## BaO6SnSrTi (No. 25)
rigid-ion Morse (force field) results
remark: doubtful: the cell and its end members may not have kept one structure
enthalpy of mixing ΔH_mix from the P4mm end members Ba2TiSnO6 and Sr2TiSnO6: 1.851 meV atom⁻¹